Computed values

crystal & system & method & remark & segregation energy at the most stable site, relative to the most stable site in bulk Ru (negative = bound) [eV] \\
\hline
F at the (10-11)[1-210] symmetric tilt grain boundary in hcp Ru & 1.52 solute atoms per nm² & DFT (r2SCAN) & this method missed its lab check & -0.73 \\